First-principles data

formula	space group	case	method	result
Ti2Ni2RhIrGa2	P-4m2	recoil-free γ-ray resonance absorption by iridium-193	r2SCAN	Ir IS vs. Ir metal 0.98 mm/s
NbIn2	P4/mmm	-	r2SCAN	second-order elastic constant C11 201 GPa; second-order elastic constant C12 34.9 GPa; second-order elastic constant C13 50.8 GPa; second-order elastic constant C33 233 GPa; second-order elastic constant C44 42.6 GPa; second-order elastic constant C66 7.3 GPa
V3CP	Cmcm	-	r2SCAN	avg. Bader charge (V) 1.14 e; avg. Bader charge (C) -1.81 e; avg. Bader charge (P) -1.61 e
Mo8O23	P2/c	-	r²SCAN+U	average QTAIM atomic volume of Mo 9.2 Å3; average QTAIM atomic volume of O 15.1 Å3
NiSnAs	Pmn21	-	r2SCAN	ratio of absorption cross-section to particle volume for a small sphere suspended in water at wavelengths of 400 to 700 nm 10 μm²/μm³; ratio of absorption cross-section to particle volume for a small sphere suspended in water at wavelengths of 700 to 1350 nm 3.7 μm²/μm³
LaFe2In	Pmma	-	r2SCAN	second-order elastic constant C11 119 GPa; second-order elastic constant C12 74.6 GPa; second-order elastic constant C13 19.6 GPa; second-order elastic constant C22 121 GPa; second-order elastic constant C23 45.1 GPa; second-order elastic constant C33 110 GPa
SrCuAl2Si	I4mm	-	r2SCAN	avg. Bader charge (Sr) 1.33 e; avg. Bader charge (Cu) -1.76 e; avg. Bader charge (Al) 1.24 e; avg. Bader charge (Si) -2.05 e
BaSnTeO6	P-31c	-	r²SCAN shifted to the HSE06 gap	direct-transition absorption onset at α = 1 × 10⁴ cm⁻¹ 5.26 eV; calculated absorption onset relative to the band gap 0.64 eV; direct-transition absorption onset at α = 10 × 10⁴ cm⁻¹ 5.60 eV; optical absorption coefficient for vertical transitions at a wavelength of 589 nm 0.00 per μm; ideal solar cell efficiency for a 0.5 μm thick absorber with direct absorption only 0.0 %